Calculated properties

Q: What does r2SCAN+rVV10 give for SF6 on the 2×1 reconstructed Si(100) surface terminated by one H per dimer atom (coverage 0.85 per nm², reacted: split into SF4 (unbound) and 2 × F (on Si), 2 S-F bonds opened) (remark: not checked against measurements; other products may be lower)?
A: The reactive adsorption energy from the gas (negative if exothermic) is -3.63 eV.

Task: estimate the HSE06-D3//r2SCAN+rVV10 result for COS adsorbed on α-cristobalite SiO2(101) with 2.4 OSiMe3 and 2.4 OH per nm² (coverage 0.61 per nm², reacted: C2H3SO (with CH3 from the surface, on Si)) (remark: not checked against measurements; one of several forms of this termination; other products may be lower).
Answer: reactive adsorption energy from the gas (negative if exothermic) -0.93 eV